Simulation summary

cubic ZnAl₂Te₄ (space group Fd3̄m) | HSE06+D3 | enthalpy of formation: -0.50 eV per atom
AuZn (space group P213) | PBE | enthalpy of formation: -0.22 eV per atom [experimental value: AuZn (Pm-3m): formation enthalpy -46.1 kJ/mol, or -0.239 eV/atom (298 K)]
hexagonal Ti₃SnV₂S₄ (space group P6̄m2) | PBE | enthalpy of formation: -1.04 eV per atom
TlGdAgTe4 (space group P4/nmm) | r²SCAN+rVV10 | enthalpy of formation: -0.73 eV per atom
tetragonal Na₂Ac₂V₃O₁₀ (space group I4/mmm) | r²SCAN+U | enthalpy of formation: -2.85 eV per atom
orthorhombic LaSnGe (space group Cmcm) | r2SCAN | enthalpy of formation: -0.73 eV per atom
rhombohedral CoPd (space group R3̄m) | r2SCAN | enthalpy of formation: 0.11 eV per atom
Tl3TaS4 (space group P-43m) | r²SCAN+rVV10 | enthalpy of formation: -0.62 eV per atom
monoclinic Fe₂AsSe₃ (space group C2/m) | r2SCAN | enthalpy of formation: -0.24 eV per atom
tetragonal Th₃CuSb₆ (space group P4/nmm) | r2SCAN | enthalpy of formation: -0.82 eV per atom
monoclinic Na₃CrO₄(O₂)₂ (space group P2) | PBE | enthalpy of formation: -1.31 eV per atom
orthorhombic Zr₃Rh₅ (space group Cmcm) | r2SCAN | enthalpy of formation: -0.86 eV per atom
orthorhombic Ca₄Pd₃Ge (space group Pmn2₁) | r2SCAN | enthalpy of formation: -0.67 eV per atom
cubic LiVCo₂ (space group Fm3̄m) | PBE | enthalpy of formation: -0.04 eV per atom
orthorhombic CsCuAu₂S₂ (space group Cmcm) | r²SCAN+rVV10 | enthalpy of formation: -0.50 eV per atom
trigonal Gd₂C₆P (space group P3̄m1) | r2SCAN | enthalpy of formation: -0.47 eV per atom
cubic Mg₂PtSi (space group Fm3̄m) | r2SCAN | enthalpy of formation: -0.35 eV per atom
rhombohedral Bi₂ZnTiO₆ (space group R3) | HSE06 | enthalpy of formation: -1.80 eV per atom
tetragonal Ta₂Nb₃Os₄ (space group I4/mmm) | r2SCAN | enthalpy of formation: -0.24 eV per atom
hexagonal ScHf₉Ir₃Si (space group P6₃/mmc) | r2SCAN | enthalpy of formation: -0.57 eV per atom
tetragonal Cs₂CrVF₆ (space group I4/mmm) | r²SCAN+U | enthalpy of formation: -2.94 eV per atom
SrZnO2 (space group I-42d) | PBE | enthalpy of formation: -2.00 eV per atom
NiCoTe2 (space group P-3m1), no spin | r2SCAN | enthalpy of formation: -0.04 eV per atom
orthorhombic Rb₂MgBe₂S₄ (space group C222) | PBE | enthalpy of formation: -1.19 eV per atom